Relaxed structures from a DFT study of B substituting for Si at the Σ5 (310)[001] symmetric tilt grain boundary in diamond-cubic Si

They can include metastable forms and reference structures, such as a clean host or a free molecule. Learned potentials proposed many of the starting structures, and made any amorphous part.

A periodic cell (BSi143, charge -1), relaxed in r2SCAN:
144
Lattice="5.4442 8.6081 0 -5.4442 8.6081 0 0 0 31.271" pbc="T T T"
Si -0.723 3.425 0.386
Si -0.724 12.032 0.386
Si -2.531 10.479 0.914
Si 2.913 10.48 0.912
Si -1.737 5.467 0.991
Si -1.737 14.076 0.988
Si -0.307 7.246 1.7
Si -0.306 15.853 1.699
Si 1.073 3.023 1.898
Si 1.072 11.631 1.898
Si -1.616 9.035 2.572
Si 3.829 9.034 2.567
Si 2.352 4.776 2.751
Si 2.351 13.38 2.755
Si 1.025 6.52 3.523
Si 1.026 15.129 3.523
Si -0.254 2.083 3.583
Si -0.254 10.693 3.586
Si -3.007 8.216 4.34
Si 2.439 8.216 4.335
Si -1.657 3.842 4.391
Si -1.655 12.458 4.387
Si -0.315 5.603 5.235
Si -0.309 14.213 5.239
Si -4.35 9.89 5.308
Si 1.1 9.889 5.308
Si -1.674 7.32 6.102
Si 3.771 7.323 6.098
Si -3.006 11.634 6.135
Si 2.446 11.624 6.148
Si 1.051 4.752 6.963
Si -0.285 9.015 6.995
Si 5.156 9.018 6.999
Si 1.068 13.361 6.963
Si 2.415 6.456 7.843
Si -1.634 10.763 7.836
Si -3.018 6.457 7.859
Si 3.805 10.755 7.868
Si -0.298 3.904 8.706
Si -4.386 8.161 8.729
Si 1.06 8.163 8.731
Si -0.288 12.506 8.689
Si -2.999 9.892 9.541
Si -1.674 5.605 9.63
Si 2.441 9.876 9.584
Si -1.675 14.199 9.588
Si 1.099 3.018 10.375
Si 1.093 11.63 10.378
Si -0.32 15.924 10.447
Si -0.286 7.326 10.476
Si 2.437 4.688 11.346
Si -1.65 9.085 11.293
Si 3.765 9.032 11.351
Si 2.401 13.309 11.374
Si -0.261 2.199 12.082
Si -0.25 10.847 12.114
Si 1.081 6.416 12.18
Si 0.963 15 12.189
Si -3.109 8.132 12.887
Si -1.621 3.851 13.099
Si 2.483 8.047 13.112
Si -1.606 12.538 13.129
Si -4.411 9.84 13.772
Si 1.092 9.836 13.751
Si -0.314 5.655 13.931
Si -0.496 14.494 14.022
Si -1.737 7.442 14.635
B 3.692 7.458 14.657
Si -2.56 11.026 14.711
Si 2.928 10.977 14.731
Si 4.617 9.251 15.182
Si -0.736 9.489 15.238
Si 0.779 5.228 15.981
Si 0.707 13.819 15.978
Si 2.659 6.815 16.327
Si -2.913 6.733 16.528
Si 1.692 3.133 16.588
Si 1.725 11.765 16.573
Si 0.253 1.318 17.238
Si 0.32 9.974 17.304
Si -1.048 5.591 17.482
Si -1.085 14.21 17.484
Si 1.669 8.165 18.08
Si -3.838 8.193 18.16
Si -2.343 3.841 18.328
Si -2.362 12.447 18.329
Si -1.028 2.078 19.089
Si 0.29 6.543 19.145
Si -1.027 10.708 19.108
Si 0.251 15.135 19.17
Si -2.436 9.008 19.918
Si 3.001 8.996 19.897
Si 1.659 4.766 19.967
Si 1.663 13.378 19.963
Si 0.312 3.006 20.802
Si 0.319 11.621 20.815
Si -1.078 7.337 20.87
Si 4.347 7.336 20.889
Si -2.429 5.596 21.706
Si 3.005 5.591 21.717
Si -3.77 9.902 21.677
Si 1.676 9.894 21.666
Si -1.056 3.858 22.529
Si -1.055 12.471 22.538
Si -5.156 8.207 22.577
Si 0.29 8.206 22.575
Si -3.8 6.463 23.418
Si 1.637 6.46 23.424
Si -2.415 10.766 23.424
Si 3.029 10.762 23.416
Si 0.289 4.712 24.268
Si -1.057 9.059 24.311
Si 4.387 9.06 24.313
Si 0.295 13.325 24.27
Si -2.44 7.329 25.133
Si 3.004 7.329 25.134
Si 1.677 3.021 25.173
Si 1.678 11.627 25.169
Si 0.317 1.302 26.036
Si -1.094 5.586 25.96
Si 0.317 9.91 26.034
Si -1.091 14.196 25.96
Si -2.434 3.913 26.933
Si -3.785 8.152 26.885
Si 1.659 8.152 26.885
Si -2.433 12.523 26.933
Si -1.021 2.219 27.749
Si 0.257 6.388 27.685
Si -1.021 10.826 27.747
Si 0.258 14.997 27.686
Si -2.346 9.079 28.519
Si 3.097 9.08 28.519
Si 1.621 4.732 28.701
Si 1.619 13.34 28.701
Si -1.069 7.327 29.373
Si 4.376 7.329 29.373
Si 0.312 2.943 29.572
Si 0.31 11.55 29.572
Si -3.703 9.772 30.282
Si 1.741 9.772 30.282
Si -2.909 6.175 30.359
Si 2.535 6.177 30.358
Si -4.716 7.728 30.884
Si 0.727 7.729 30.885
